DFT results

monoclinic C4H12F6N2Si (#15) by r²SCAN+rVV10 => computed min. direct gap 7.70 eV
rhombohedral CeClN (#166) by r²SCAN+rVV10 => n-type DOS effective mass 21 m_0, NC (300 K) 2.4e+21 cm^-3, energy separation between the two lowest conduction bands 0.07 eV, hole effective mass 1.5 m_0, hole density-of-states effective mass 4.4 m_0, effective density of states in the valence band at 300 K 2.3e+20 cm^-3
Ta2NiAl3 (R-3m) by r2SCAN => ΔEf -0.52 eV/atom
trigonal AlIn2Pd2 (#164) by r2SCAN => CIELAB lightness L* 77, CIELAB a* -1, yellowness (b*) 1, CIELAB chroma 1
tetragonal Bi2ClO4Yb (#123) by r2SCAN => bulk modulus 79 GPa
orthorhombic ScSn2Y (#26) by r2SCAN => zz component of the Y electric-field-gradient tensor in its principal axis system -1.21 ×10²¹ V/m², quadrupole asymmetry parameter for yttrium 0.75, zz component of the Sc electric-field-gradient tensor in its principal axis system 0.41 ×10²¹ V/m², quadrupole asymmetry parameter for scandium 0.10, absolute value of eQV_zz/h at the scandium nucleus 2.19 MHz, highest ν_NQR(Sc) 0.468 MHz
rhombohedral Cu2GePt2 (#166) by r2SCAN => platinum 5d occupation number per atom 9.1, Pt 5d-band center vs. EF (occupied states) -3.75 eV, copper 3d occupation number per atom 9.8, Cu 3d-band center vs. EF (occupied states) -2.87 eV, germanium 4s occupation number per atom 1.5, Ge 4s-band center vs. EF (occupied states) -9.73 eV
triclinic F6H3OP (#2) by r²SCAN+rVV10 => computed band gap Eg 8.17 eV